Computed values

Within r2SCAN meta-GGA, a (112̄0)-oriented surface of rhombohedral KLaS₂ (potassium lanthanum sulfide) in R3̄m (8.5 Å film) is found to have a surface energy γ of 0.71 J/m^2. A 2D form of rhombohedral InGaSTe in R3m (2 layers) was studied in DFT-LDA (remark: doubtful), where its IP equals 6.14 eV. YCo3Ga2 in P6/mmm was studied in r2SCAN meta-GGA, where its DOS within ~0.4 eV of E_F equals 0.668 states/eV per atom, its spin polarization around the Fermi energy equals -34.09 % and its highest spin moment of any atom equals 1.775 μB. A (100) slab of InBiS₂ (indium bismuth sulfide) (about 12 Å thick (on the ordered crystal's own axes), with Se for the outermost S) was studied in r2SCAN meta-GGA, where its theoretical bandgap equals 0.00 eV. tetragonal AlGe₂Sb in I4̄2d was studied in GGA-PBEsol, where its Debye temperature Θ_D from the average sound velocity equals 296.5 K. Within HSEsol, hexagonal Bi₃Se₃O in P6₃/m (remark: doubtful) is found to have a DOS within ~0.4 eV of E_F of 0.269 states/eV per atom. A (110)-oriented surface of D03 Mg₃Tb (5.1 Å film) was studied in MACE-MPA-0 (machine-learned potential), where its surface energy γ equals 0.75 J/m^2. tetragonal CdHg₄Se₂Te₃ in I4̄m2 was studied in GGA-PBEsol (remark: without LO-TO splitting), where its maximum zone-center phonon frequency (no LO-TO splitting) equals 157 cm-1. Within r2SCAN meta-GGA, a B-on-C substitution in trigonal Nb₃Mo₃CN₅ in P3m1 (1 in 4) is found to have a DOS within ~0.4 eV of E_F of 0.437 states/eV per atom. Within HSE06 hybrid DFT, Ta substituting for Zr (8-fold site) in Zr5NiSb3 in P63/mcm (1 in 20) is found to have a DOS within ~0.4 eV of E_F of 0.483 states/eV per atom. Within PET-OMat-S (machine-learned potential), MnFeAl in P4/nmm is found to have a bulk modulus B_0 of 165 GPa. A (110)-oriented surface of tetragonal Ru-Pt-Ni-Al compound RuPt₂Ni₂Al₅ in P4mm (4.2 Å film) was studied in r2SCAN meta-GGA, where its ⟨d_NN⟩ equals 2.491 Å, its film thickness measured between the outermost atomic centers equals 2.254 Å and its shortest interatomic distance equals 2.443 Å. cubic PtSbAs in P2₁3 was studied in PET-MAD-S 1.6 (machine-learned potential), where its bulk modulus B_0 equals 112 GPa. A neutral Ga interstitial in Sr2IrCu3Ga4 in P-4m2 (30-atom cell) was studied in HISS, where its DOS within ~0.4 eV of E_F equals 0.319 states/eV per atom. Within v2-sregTM, orthorhombic Mg-In-Al compound Mg₅In₆Al in Immm is found to have a DOS within ~0.4 eV of E_F of 0.408 states/eV per atom. A Sn-on-Al substitution (site 1 of 3) in rhombohedral ordered In₀.₆₂₅Al₀.₃₇₅As in R3m (1 in 9) was studied in PBE0-1/3 (remark: doubtful), where its cell spin magnetic moment equals 0.500 μB and its highest spin moment of any atom equals 0.045 μB. P substituting for N (3-fold site) in BaHf3N4 in P63/mmc (1 in 24) was studied in mBEEF (remark: doubtful: it includes the strain energy of another functional's geometry), where its ΔE_sub equals 2.23 eV. Within AM05, a neutral Ga-site vacancy (site 2 of 5) in monoclinic InGa₅As₅Sb in Pm (24-atom cell) is found to have a theoretical electronic gap between occupied and empty levels of 0.000 eV. A neutral W-site vacancy (site 3 of 3) in orthorhombic Ta-W-Mo compound TaW₅Mo₂ in Pbam (32-atom cell) was studied in r2SCAN+SOC, where its DOS within ~0.4 eV of E_F equals 0.470 states/eV per atom. A neutral interstitial H atom in tetragonal Ti₃IrO (titanium iridium oxide) in I4/mcm (30-atom cell) was studied in HISS, where its DOS within ~0.4 eV of E_F equals 0.476 states/eV per atom. Within GGA-PBEsol, CsRb3Au4 in R-3m is found to have an atomic volume of 33.5 Å^3/atom. tetragonal BaCuGe₃ (barium copper germanide) in I4mm was studied in GGA-PBEsol, where its DOS within ~0.4 eV of E_F equals 0.269 states/eV per atom. Within r2SCAN+D3(BJ)+SOC, cubic Mg₄La₄Zn₃CdIn₄ in P4̄3m is found to have an energy relative to the composition-weighted average of MgLaZnIn and MgLaCdIn in their F4̄3m forms of 0.484 meV/atom. Within GGA-PBEsol, monoclinic Ca₂Pd₂CuGe₃ (calcium palladium copper germanide) in Pm is found to have a DOS within ~0.4 eV of E_F of 0.547 states/eV per atom.